Calculated properties

Formula	Space group	Case	Functional	IP [eV]
trigonal Mg$_{4}$Nb$_{2}$O$_{9}$	P$\bar{3}$c1, no. 165	(0001) surface plane, top layer Mg, then 3 O, from the bulk band edges	hybrid DFT (HSE06)	6.53